Simulation summary

LAK ΔSCF on r2SCAN geometries predicts that an O atom (neighbours Ga at 1.90 Å (which has 5 O), Zn at 2.16 Å (4 O), In at 2.16 Å (5 O), Zn at 2.17 Å (5 O); 2.49 Å from the defect) at an O vacancy (charge +2; the missing O was bonded to 3 In and 1 Ga; nearest metals In at 2.3 Å, In at 2.3 Å, Ga at 2.5 Å, In at 2.6 Å and In at 3.4 Å) in amorphous In-Ga-Zn-O (In:Ga:Zn = 5:1:3) (remark: not checked against measurements; a learned potential made the glass; without the cell's charged background, about 0.2 eV higher per unit of positive charge) has an O 1s core-level binding energy shift relative to the O average in the defect-free film of 0.23 eV.

transition-state theory on HSE06-D3(BJ)//r2SCAN+rVV10 with a CCSD(T) cluster correction predicts that the etch step (*Si)SiF3 + H2O(g) → *SiH + SiF3(OH)(g) (H2O breaking the last Si-Si back bond; once the site has reacted with 2 HF) on Si(110), with one H on each top Si atom (1.25 nm² cell) (remark: r2SCAN+rVV10 missed its lab check on barriers) has a log base 10 of the number of barrier crossings per second per open site from the gas at 25 °C and 1 Torr of -16.8, a log base 10 of the number of barrier crossings per second per open site from the gas at 250 °C and 1 Torr of -8.9, a log base 10 of the number of barrier crossings per second per open site from the gas at 600 °C and 1 Torr of -4.5 and a log10 of the elementary-step rate constant in s⁻¹ from the adsorbed state at T = 25 °C of -10.8.

ωB97X-D3(BJ) gives gaseous Cr(acac)⁺ (quintet, cation of: (acetylacetonato)chromium) a Cr–O distance (center to ligand) of 1.855 Å and a θ(O–Cr–O) of 96 °.

CCSD(T)//PBE0-D3(BJ) predicts that the gas-phase reaction HiPr-amd → CH3CH(CH3)NHC(CH3)NH + CH3CHCH2 (HiPr-amd: N,N'-diisopropylacetamidine) (remark: the same calculation in ωB97M-V missed its lab check on main-group barriers) has an enthalpy barrier at 298 K for one step of 272.2 kJ mol⁻¹.

r2SCAN+rVV10 gives the ligand transfer F* + Hacac → acac* + HF, which hands acac to a top In atom (originally bonded to 6 F) on InF3 (01-12) (1.17 nm² slab cell) an O-In separation at the saddle point (bond formed in the reaction) of 2.14 Å, a H-F separation at the saddle point (bond formed in the reaction) of 0.97 Å, a H-O separation at the saddle point (bond broken in the reaction) of 1.95 Å, a r‡(F-In), shorter of two cleaved bonds of 2.21 Å, a F-In interatomic distance at the saddle point, longer of two bonds the reaction breaks of 3.84 Å and a lower bound on ν‡, the imaginary frequency at the saddle point of 534 cm⁻¹.

r2SCAN ΔSCF on r2SCAN+rVV10 geometries gives a Mo atom (in C5MoO5; bonded to 5 C and O, and to 2 Co of the surface) of reacted Mo(CO)6 (split into C5MoO5 (on Co) and CO (on Co)) on bare Co(0001) slab (surface coverage 1.19 nm⁻²) (remark: its lab check passed, but had no case like this; its calibration, in a metal, may not carry over; other products may be lower; less sure for a transition metal in a compound) a Mo 3d5/2 BE (vs. EF, one-point calibration to experiment) of 227.84 eV.

DFT (LDA) predicts that α-PbO2-type TiO2 with 1 Ca and 2 Ta both substituting for Ti per 8 formula units (lowest-energy configuration found, zero stress) (remark: the same calculation in r2SCAN+rVV10 missed its lab check; functionals give different forms of the α-PbO2-type cell; these methods wrongly put other TiO2 phases below rutile; the α-PbO2-type cell's phonons weren't tested) has an E_rel (rutile reference) of -85.6 meV per formula unit.

PBEsol (partly with r2SCAN force constants) + T-matrix and Boltzmann transport gives a Pb(Ge) center in zinc blende GeSi (ordered structure, neutral charge state, defect concentration 1×10²⁰ cm⁻³) (remark: the same calculation in r2SCAN missed its lab check; the real, disordered material conducts heat much less well) a lattice thermal conductivity at 300 K with a boundary scattering length of 20 nm of 7.55 W m-1 K-1, a lattice thermal conductivity at 300 K with a boundary scattering length of 100 nm of 15.1 W m-1 K-1 and a lattice thermal conductivity at 300 K with a boundary scattering length of 1000 nm of 24.3 W m-1 K-1.

LAK with a full core hole on r2SCAN geometries gives an O atom (neighbours Ga at 1.85 Å (which has 4 O), Zn at 1.98 Å (4 O), Zn at 2.00 Å (4 O), Zn at 2.29 Å (4 O); 2.15 Å from the defect) at an O vacancy (charge +2; the missing O was bonded to 1 Ga and 2 Zn; nearest metals Zn at 1.9 Å, Zn at 2.0 Å, Ga at 2.2 Å, Zn at 3.3 Å and Ga at 3.5 Å) in low-density a-InGaZnO4 (ρ = 5.24 g/cm³) (remark: such values missed their lab check; a learned potential made the glass) a defect-induced shift of the same atom's O K-edge onset of 0.13 eV and an E_centroid(with defect) − E_centroid(without defect) for the same atom's O K-edge absorption of 0.09 eV.

r2SCAN on HSE06 geometries gives a Mg(In) center in bixbyite In2O3 in Ia-3 (charge 0, spin 1/2, on the In site with 6 O at a mean 2.19 Å, about C2 symmetry, nucleus: Mg with 6 O at 2.09 to 2.17 Å, part of the defect, 2.09 Å from the atom with the most spin) (remark: a lower, rearranged state exists; the isotropic part lacks core polarization) a ²⁵Mg Fermi contact term a_iso of 3.72 MHz and an axial component b of the ²⁵Mg hyperfine tensor (A∥ = A_iso + 2b) of 0.14 MHz.

r2SCAN+rVV10 predicts that rock-salt AlN doped with 41.7 at.% In (cation basis) (zero stress, one Al28In20N48 special quasirandom structure (SQS)) (remark: this method missed its lab check) has an energy relative to the wurtzite phase of 537.2 meV per formula unit.

DFT-r2SCAN gives Ta on the Co site at the Σ11 (113)[1-10] symmetric tilt grain boundary in fluorite CoSi2 (solute at its minimum-energy site, area per solute 0.94 nm²) a distance from the Ta solute to the nearest Si atom of 2.53 Å, a distance from the Ta solute to the nearest Co atom of 2.70 Å, a Bader charge of the tantalum solute of 0.91 e and a Voronoi volume of the Ta solute of 15.0 Å³.

ωB97M-V//ωB97X-D3(BJ) gives gaseous RhMe (name: methylrhodium) (remark: not checked against measurements; a ground state's spin is unsure) a first vertical ionization energy of 7.76 eV, an AIE of 7.68 eV, an EA_vert of 0.77 eV and an AEA of 0.80 eV.

DFT-r2SCAN predicts that cleavage on the (100) plane of cubic PbTe (lead telluride) in Fm-3m (cleaved between atomic layers 3.27 Å apart, each surface terminated by both Pb and Te) has a rigid decohesion energy at an opening of 0.15 Å of 0.021 J/m^2, a rigid decohesion energy at an opening of 0.3 Å of 0.068 J/m^2, a rigid decohesion energy at an opening of 0.45 Å of 0.125 J/m^2, a rigid decohesion energy at an opening of 0.6 Å of 0.184 J/m^2, a rigid decohesion energy at an opening of 0.8 Å of 0.256 J/m^2 and a rigid decohesion energy at an opening of 1.05 Å of 0.332 J/m^2.

DFT-PBEsol gives C54 TiGe2 in Fddd (with a the shortest axis and c the longest) (remark: not checked against measurements) an electron-phonon coupling strength λ of 0.271, a transport e-ph coupling strength in the a direction, λtr,a of 0.278, a transport electron-phonon coupling constant λtr along b of 0.312, a λtr,c of 0.263 and an ω_log of 20.9 meV.

optB88-vdW//rev-vdW-DF2 predicts that the elementary step CH3NC(CH3)(O)NCH3* → Me-amd* + O* on Ni(111) (Me-amd = N,N'-dimethylacetamidinate) (Me-amd: N,N'-dimethylacetamidinate) (remark: not checked against measurements) has a reaction energy at infinite separation of the adsorbed species of -1.31 eV.

LAK + Landauer transport gives the bcc Mo(001) / 4 atomic planes of rock-salt TiN(001) / bcc Mo(001) junction (bottom-up layer order, up to 2.6% applied strain, close-packed rows parallel) (remark: the same calculation in r2SCAN missed its lab check on sharp joins of pure metals; an idealized interface) an ASR (area-specific resistance) of 6.72 fΩ m², a mean electron reflectance of 89.2 % and a Landauer conductance divided by cross-sectional area of 0.1327 ×10¹⁵ S/m².

LAK + defect scattering theory gives a Vac(Si) center in tetragonal MoSi2 (molybdenum silicide) in I4/mmm (remark: not checked against measurements; only the initial slope, as a whole at.% may add far less; may not be converged with the cell's size) an isotropic average of the dilute-limit defect resistivity per at.% of 322 μΩ cm per at.%.

DFT-HSE06 gives oP10-CrB4 (r²SCAN geometry, c < a < b setting) an a-axis ρ₀λ figure of merit in the constant-mean-free-path approximation of 51.2 ×10⁻¹⁶ Ω m², a b-axis ρ₀λ figure of merit in the constant-mean-free-path approximation of 58.9 ×10⁻¹⁶ Ω m², a product of bulk resistivity and electron mean free path for current along c, with constant mean free path of 227 ×10⁻¹⁶ Ω m² and a ρλ (constant λ, from direction-averaged σ) of 73.3 ×10⁻¹⁶ Ω m².

RPBE//r2SCAN+rVV10 predicts that the reaction acetone → C3H5O* + H* (by C-H scission) on Mo(110) (clean surface) (in-plane cell area 1.12 nm²) (remark: not checked against measurements) has a ΔE, separated reactants → adsorbed products, annealed surface of -1.11 eV.

PBE0-D3(BJ)//ωB97X-D3(BJ) predicts that the SeO2Br + Br⁻ channel of DEA to gaseous SeO2Br2 (remark: not checked against measurements) has a thermochemical threshold Eth(0 K) of -1.77 eV.

DFT-r2SCAN predicts that V_O near the a-SiO2/a-InGaZnO4 interface (1.3 Å into the amorphous InGaZnO4 from interface 1, total charge +1, reaction: H in the O vacancy → the vacancy + H on a nearby anion) (remark: one path at one site in one model; the products have a lower arrangement; not checked against measurements) has an activation energy of the reverse reaction of 0.51 eV and a reaction energy (negative = exothermic) of 0.89 eV.

r2SCAN+rVV10 predicts that anatase TiO2 with 2 Al for Ti and 2 F for O in 8 formula units (lowest arrangement found, stress-free, space group P2221) (remark: not checked against measurements) has a shortest unit-cell edge of 3.734 Å, a second-largest lattice parameter of 3.734 Å, a longest lattice parameter of 9.524 Å, a V_cell/Z of 33.20 Å³ and a largest atomic shift from an ideal position of 0.21 Å.

r2SCAN-D4//ωB97X-D3(BJ) gives the gas-phase dissociative electron attachment e⁻ + Ir(acac)(CO) → Ir(acac)⁻ + CO (acac: acetylacetonato) (remark: not checked against measurements; a ground state's spin is unsure) a thermochemical threshold Eth(0 K) of 2.70 eV.

r2SCAN+rVV10 gives an m-Hf0.5Zr0.5O2 (-111) slab in vacuum (P21/c, 5 cation layers) (Hf and Zr ordered in alternating planes, 4 × (O → 2 F) per face per 44 Å² surface cell) (remark: not checked against measurements) a longitudinal surface stress along the 6.73 Å edge of the surface cell (negative if compressive) of -0.42 N/m, an in-plane surface stress normal to the 6.73 Å lattice vector (positive = tensile) of -0.69 N/m and an absolute off-diagonal component of the surface stress tensor, with one axis along the 6.73 Å cell edge of 0.36 N/m.

HSE06 on r2SCAN geometries gives an H atom (neighbours Ga at 1.77 Å (which has 4 O), Ga at 1.94 Å (4 O); nearest O at 1.54 and 2.28 Å) at interstitial H (charge 0; as H on metal; nearest metals Ga at 1.8 Å, Ga at 1.9 Å, Ga at 2.4 Å, Ga at 2.9 Å and Ga at 3.0 Å) in amorphous Ga2O3 (remark: a learned potential made the glass; the structure isn't a minimum in HSE06; this form is never the stable one in HSE06) a ¹H isotropic hyperfine parameter a of 841 MHz, a ¹H A-tensor principal value (smallest by absolute value) of 832 MHz, a ¹H HFCC (intermediate-magnitude principal component) of 838 MHz and a largest-magnitude principal value of the ¹H hyperfine tensor of 853 MHz.

DFT-HSE06 predicts that a N(O) center in m-HfO2 (O site type: 3 × Hf at mean 2.08 Å, spin polarization 0 μB at q = +3 and 1 μB at q = +2, metastable minimum used for q = +2) (remark: one charge is never the lowest (negative U)) has a (3+/2+) CTL above the VBM of 1.46 eV and a (3+/2+) CTL below the CBM of 4.26 eV.

DFT-HSE06 gives a Vac(Ge) center in rutile GeO2 (minimum-energy configuration at every charge state) (remark: the same atoms are lower as another defect; a doubtful state; the supercell may bias an open shell's anisotropy; not checked against measurements) a ΔE^f (q = 0, hydrostatic, ΔV/V0 = -1.5%) of 229 meV, a ΔE^f (q = 0, hydrostatic, ΔV/V0 = +1.5%) of -254 meV, a change in defect formation energy at -2% biaxial strain in the (001) plane for charge state 0 of 545 meV, a change in defect formation energy at +2% biaxial strain in the (001) plane for charge state 0 of -683 meV, a ΔEf (q = 0) at -1% strain under uniaxial stress along [100] of 78 meV and a ΔEf (q = 0) at +1% strain under uniaxial stress along [100] of -94 meV.

r2SCAN+rVV10 gives the reaction O-[C3H9Si]* + AlCl3 → O-AlCl2* + [C3H9Si]Cl at a full inhibitor layer of (dimethylamino)trimethylsilane (bound by SiMe3(NMe2) + H* → SiC3H9* + C2H7N; 2.8 per nm²) on amorphous SiO2 with 4.1 OH/nm² (in-plane cell area 1.45 nm²) (remark: not checked against measurements; one patch of a glass that a learned potential made; the slab has a lower form) a saddle-point energy relative to the isolated reactants of 0.24 eV, an ETS − EIS, with the adsorbed state as initial state (IS) of 1.08 eV, a reaction energy to the adsorbed products, relative to the separated reactants of -0.45 eV and a ΔE, separated reactants → separated products of -0.12 eV.

HSE06-D3(BJ)//r2SCAN+rVV10 gives MoCl5 adsorbed on a full inhibitor layer of butylphosphonic acid (bound by BuPO3H2 + OH* → PC4H10O3* + H2O; 3.4 per nm²) on amorphous TiO2 with 4.1 OH/nm² (in-plane cell area 1.46 nm²) (remark: not checked against measurements; one patch of a glass that a learned potential made) an E_ads of the molecule (negative = bound) of -0.91 eV.

DFT-PBEsol predicts that monoclinic NbRh intermetallic in P2/m (remark: not checked against measurements; the lattice has imaginary phonons at 295 K in one or more functionals) has an areal ballistic conductance for transport normal to the (111) plane of 1.06 ×10¹⁵ S/m² and a ballistic conductance per area, mean over all planes of 1.00 ×10¹⁵ S/m².

HISS predicts that an As dangling bond, one As, one Ga and one In backbond, near the Al2O3/In0.5Ga0.5As(001) interface with As-terminated In0.5Ga0.5As (1.4 Å into the In0.5Ga0.5As from interface 2, the lower As-terminated (001) face of In0.5Ga0.5As against Al2O3, total charge 0, reaction: As• + H2 → As-H + H) (remark: one path at one site in one model; the dangling bond's spin starts on another atom; the released atom ends up bonded, not free; not checked against measurements) has an EIS relative to neutral DB + H2(g) of -0.13 eV and a reaction energy referenced to isolated reactants, with the products fully separated of 1.47 eV.